DFT results

According to r²SCAN+SOC, AuPt₂ (Fd3̄m, #227) has a volume per atom of 17.0 Å3/atom.